| Compound | Symmetry | Case | Theory | max. long-lived d moment (PM state) [μ_B] | Maximum equal-time d-shell moment [μ_B] |
|---|---|---|---|---|---|
| HfVBr6 | P-31m | Br-site Se, 1 in 18 | PBEsol+DMFT | 2.950 | 3.078 |
| Cr3CN | Cmcm | N-site P, 1 in 6 | PBEsol+DMFT | 0.437 | 2.015 |
| Nb3Ru5Co2Ag2 | Pm | neutral Nb on the Co site (next to 1 Co, 4 Nb and 7 Ru), 24-atom cell | PBEsol+DMFT | 0.416 | 1.730 |
| NiSnTe4 | P2/m | - | PBEsol+DMFT | 0.082 | 1.014 |